Computed values

compound	symmetry	functional	result	observed
monoclinic KH2F3	C2/c, #15	r2SCAN shifted to the HSE06 gap	refractive index at 589 nm (at 8° from c) 1.32; refractive index at 589 nm (along b) 1.36; refractive index at 589 nm (nearly perpendicular to the bc plane) 1.37	KH2F3 (phase not stated): refractive index 1.315 (at 589 nm, greatest principal value)
Co3PaO6	P-1	r2SCAN+U shifted to the HSE06 gap	refractive index at 589 nm (at 26° from a) 1.91; refractive index at 589 nm (at 50° from c) 2.18; refractive index at 589 nm (at 18° from b) 2.28	-
monoclinic C8H17N3O4S2	P21, #4	r2SCAN+rVV10 shifted to the HSE06 gap	refractive index at 589 nm (along b) 1.61; refractive index at 589 nm (at 3° from a) 1.65; refractive index at 589 nm (nearly perpendicular to the ab plane) 1.67	-
LiV2(PO4)3	P21/c	r2SCAN+U shifted to the HSE06 gap	refractive index at 589 nm (along b) 1.97; refractive index at 589 nm (at 24° from c) 1.98; refractive index at 589 nm (at 59° from a) 2.07	-
tetragonal RaAgTeF	P4/nmm, #129	r2SCAN+rVV10 shifted to the HSE06 gap	refractive index at 589 nm (across c) 2.73; refractive index at 589 nm (along c) 2.53	-
monoclinic Ba(N3)Br	P21/m, #11	r2SCAN shifted to the HSE06 gap	refractive index at 589 nm (along b) 1.71; refractive index at 589 nm (nearly perpendicular to the ab plane) 1.74; refractive index at 589 nm (at 5° from a) 2.29	-
monoclinic NdMoBO6	P21/c, #14	r2SCAN shifted to the HSE06 gap	refractive index at 589 nm (along b) 2.05; refractive index at 589 nm (at 37° from c) 2.05; refractive index at 589 nm (at 10° from a) 2.06	-
orthorhombic CaYAuSe3	Cmcm, #63	r2SCAN shifted to the HSE06 gap	refractive index at 589 nm (along a) 3.20; refractive index at 589 nm (along b) 3.15; refractive index at 589 nm (along c) 3.18	-
trigonal TlNO2	P3121, #152	r2SCAN shifted to the HSE06 gap	refractive index at 589 nm (across c) 2.07; refractive index at 589 nm (along c) 2.16	-
RbCmPo2	R-3m	r2SCAN+rVV10 shifted to the HSE06 gap	refractive index at 589 nm (across c) 3.53; refractive index at 589 nm (along c) 2.89	-
monoclinic Na3CeY2Se6	C2/m, #12	r2SCAN+rVV10 shifted to the HSE06 gap	refractive index at 589 nm (perpendicular to the ab plane) 2.14; refractive index at 589 nm (along a) 2.25; refractive index at 589 nm (along b) 2.25	-
monoclinic Rb2CrO3	C2/c, #15	r2SCAN+U shifted to the HSE06 gap	refractive index at 589 nm (at 21° from a) 1.77; refractive index at 589 nm (along b) 1.91; refractive index at 589 nm (at 27° from c) 1.92	-
monoclinic KFePuS3	P21/m, #11	r2SCAN+rVV10 shifted to the HSE06 gap	refractive index at 589 nm (at 32° from c) 2.20; refractive index at 589 nm (along b) 3.33; refractive index at 589 nm (at 48° from a) 3.99	-
β-GaO(OH)	-	r2SCAN shifted to the HSE06 gap	refractive index at 589 nm (along a) 1.85; refractive index at 589 nm (along b) 1.87; refractive index at 589 nm (along c) 1.85	GaO(OH) (orthorhombic, Pnma): refractive index 1.84; GaO(OH) (Pnma): refractive index 1.827 (at 589 nm)
monoclinic C13H17NO	P21, #4	r2SCAN+rVV10 shifted to the HSE06 gap	refractive index at 589 nm (at 28° from c) 1.64; refractive index at 589 nm (along b) 1.75; refractive index at 589 nm (at 29° from a) 1.80	-
orthorhombic AgCrSnSe3	Cmcm, #63	r2SCAN shifted to the HSE06 gap	refractive index at 589 nm (along a) 4.00; refractive index at 589 nm (along b) 4.10; refractive index at 589 nm (along c) 4.29	-
orthorhombic SrCuF4	Cmc21, #36	r2SCAN shifted to the HSE06 gap	refractive index at 589 nm (along a) 1.60; refractive index at 589 nm (along b) 1.50; refractive index at 589 nm (along c) 1.49	-
monoclinic C3H6N4O3	C2/c, #15	r2SCAN+rVV10 shifted to the HSE06 gap	refractive index at 589 nm (at 41° from a) 1.48; refractive index at 589 nm (along b) 1.81; refractive index at 589 nm (at 43° from c) 1.83	-
monoclinic Rb3PmTb2Te6	C2/m, #12	r2SCAN+rVV10 shifted to the HSE06 gap	refractive index at 589 nm (perpendicular to the ab plane) 2.58; refractive index at 589 nm (along b) 2.88; refractive index at 589 nm (along a) 2.88	-
triclinic Fe2P2O7	P-1, #2	r2SCAN+U shifted to the HSE06 gap	refractive index at 589 nm (at 34° from a) 1.73; refractive index at 589 nm (at 38° from c) 1.75; refractive index at 589 nm (at 25° from b) 1.76	-
tetragonal LaAcNb2O8	I-4, #82	r2SCAN shifted to the HSE06 gap	refractive index at 589 nm (across c) 2.09; refractive index at 589 nm (along c) 2.03	-
HgHfF6	R-3	r2SCAN shifted to the HSE06 gap	refractive index at 589 nm (across c) 1.53; refractive index at 589 nm (along c) 1.55	-
C4H2N4S4	C2/c	r2SCAN+rVV10 shifted to the HSE06 gap	refractive index at 589 nm (along b) 1.94; refractive index at 589 nm (at 40° from c) 1.95; refractive index at 589 nm (at 30° from a) 2.23	-
monoclinic Tl2CeAs2O6	C2/m, #12	r2SCAN+rVV10 shifted to the HSE06 gap	refractive index at 589 nm (at 5° from c) 2.40; refractive index at 589 nm (nearly perpendicular to the bc plane) 2.48; refractive index at 589 nm (along b) 2.56	-
orthorhombic ZnNiPt2O6	Cmmm, #65	r2SCAN+U shifted to the HSE06 gap	refractive index at 589 nm (along a) 2.74; refractive index at 589 nm (along b) 2.85; refractive index at 589 nm (along c) 2.90	-
orthorhombic BiSeI	Pnma, #62	r2SCAN+rVV10 shifted to the HSE06 gap	refractive index at 589 nm (along a) 3.40; refractive index at 589 nm (along b) 3.92; refractive index at 589 nm (along c) 3.80	-
rhombohedral RbInICl	R3m, #160	r2SCAN+rVV10 shifted to the HSE06 gap	refractive index at 589 nm (across c) 2.07; refractive index at 589 nm (along c) 2.13	-
tetragonal CsCaI2Cl	P4/mmm, #123	r2SCAN+rVV10 shifted to the HSE06 gap	refractive index at 589 nm (across c) 1.85; refractive index at 589 nm (along c) 1.79	-
trigonal NaCr(SO4)2	P-3, #147	r2SCAN+U shifted to the HSE06 gap	refractive index at 589 nm (across c) 1.70; refractive index at 589 nm (along c) 1.71	-
monoclinic NaLiSnSe2	C2/m, #12	r2SCAN+rVV10 shifted to the HSE06 gap	refractive index at 589 nm (at 4° from a) 2.78; refractive index at 589 nm (along b) 2.80; refractive index at 589 nm (nearly perpendicular to the ab plane) 3.03	-
tetragonal Gd2MoO6	I41/acd, #142	r2SCAN shifted to the HSE06 gap	refractive index at 589 nm (across c) 2.18; refractive index at 589 nm (along c) 2.27	-
monoclinic C4H6PtS6	P21/c, #14	r2SCAN+rVV10 shifted to the HSE06 gap	refractive index at 589 nm (at 18° from c) 1.99; refractive index at 589 nm (at 41° from a) 2.64; refractive index at 589 nm (along b) 2.91	-